monoclinic Pt4Pd4Zr in Cm, #8
functional: HSE03
atomic volume: 15.5 A^3/atom

rhombohedral MoNb3S8 in R3m, #160
functional: r²SCAN+D3(BJ)
atomic volume: 18.9 A^3/atom

Sn2GeSi5 in P3m1, +1.6% biaxial strain in the (0001) plane, other dimensions held
functional: PBEsol
remark: without LO-TO splitting
top zone-centre optical mode: 441 cm^-1

Pb3CdSeTe3 in Amm2
functional: GFN1-xTB (tight binding)
remark: doubtful: it relaxed to a cell whose proportions differ from the given one's by over 8%; without LO-TO splitting
top zone-centre optical mode: 163 cm^-1